Simulation summary

1. Mg2RhAl4Ge2 (space group I4/mmm): r²SCAN net spin moment 0.0 μB per atom